Calculated properties

Calculations on KSrAu2Sb2 (#187) with DFT (PBEsol) yield an intrinsic resistivity at 300 K of 32 micro-ohm cm.
With r²SCAN+rVV10, we obtain for K4CdSb2 (R-3m) a ρ_calc of 2.77 g/cc, a formation energy ΔEcp relative to the most competing phases of 34 meV/atom and an E_coh per atom of 2.04 eV per atom.
With r2SCAN meta-GGA, we obtain for CsSbF6 (#148) a high-frequency dielectric constant ε∞ (r2SCAN) of 2.03.
With HSE06 hybrid DFT, we obtain for Au3NbSe4 (#215) a theoretical smallest direct band-gap energy Eg,dir of 1.88 eV.
Calculations on NaSnN (#186) with HSE06 hybrid DFT yield a theoretical bandgap energy of 1.7 eV.
Calculations on K2CuAs (#63) with r²SCAN+rVV10 yield a heat of formation of -0.4 eV per atom.
Calculations on Cr2(CN2)3 (#167) with r2SCAN meta-GGA yield a cell volume per atom of 11 Å3/atom.
Calculations on LuAl (Pnma) with r²SCAN+rVV10 yield a heat of formation of -0.4 eV per atom.
With r2SCAN meta-GGA, we obtain for CaMgAl (Imma) a heat of formation of -0.2 eV per atom.
Calculations on NiAuZn (P4mm) with r2SCAN meta-GGA yield a cell volume per atom of 14 Å3/atom.
With r2SCAN meta-GGA, we obtain for Hf6CoBi2 (#189) a ρ_calc of 13.45 g/cc, a formation energy ΔEcp relative to the most competing phases of -19 meV/atom, an E_coh per atom of 5.54 eV per atom and a density of states at the Fermi level of 0.55 per eV per atom.
With r2SCAN meta-GGA, we obtain for Li2ZrN2 (#164) a low-frequency dielectric constant of 36.